Calculated properties

Compound	Space group	Case	Functional	Remark	Surface energy [J/m²]
Cs4HgP2	R-3m	(11-20) surface, 6.1 Å film	PBEsol	-	0.17
AcScTeO6	P312	(11-20) surface, 8.0 Å film	HISS	doubtful: it includes the strain energy of another functional's geometry	1.41
Hf2TiMoSi2	P21/m, monoclinic	(010) facet, thickness t = 10.5 Å	r2SCAN	-	2.55
V5Ge	Cmmm	(100) surface, 8.2 Å film	SG4	doubtful: it includes the strain energy of another functional's geometry	2.62
SrRuZnP	P4/nmm, tetragonal	(101) facet, thickness t = 11.1 Å	r2SCAN+D3(BJ)-ATM	-	0.90
Ba4TeI4	C2/m, monoclinic	(010) facet, thickness t = 9.7 Å	PBEsol	-	0.37
BaSrTe2	P4/mmm, tetragonal	(110) facet, thickness t = 17.0 Å	r2SCAN	-	0.29
HfNiGe2	Pmn21, orthorhombic	(100) facet, thickness t = 7.8 Å	PBEsol	-	1.46
K2NaScF6	I4/m	(100) surface, 8.9 Å film	optPBE-vdW	doubtful: it includes the strain energy of another functional's geometry	0.74
Zr3C	R-3m, rhombohedral	(11-20) facet, thickness t = 4.9 Å	LDA	doubtful: it includes the strain energy of another functional's geometry	2.28
Ta2BP	P63/mmc, hexagonal	(11-20) facet, thickness t = 5.0 Å	r2SCAN+SOC	doubtful: it includes the strain energy of another functional's geometry	3.18
BaRhCu2	R3m	(11-20) surface, 6.4 Å film	r2SCAN	-	1.03
Nb5WMn4	P4/mmm, tetragonal	(110) facet, thickness t = 6.5 Å	r2SCAN+rVV10	doubtful: it includes the strain energy of another functional's geometry	2.55
Ca2AgN	Cmcm, orthorhombic	(001) facet, thickness t = 7.3 Å	HSE06	doubtful: it includes the strain energy of another functional's geometry	0.58
InAu2Sb	P4/mmm, tetragonal	(110) facet, thickness t = 11.2 Å	r2SCAN	-	0.44
MnCuGa	P-6m2	(11-20) surface, 4.1 Å film	BEEF-vdW	doubtful: it includes the strain energy of another functional's geometry	1.24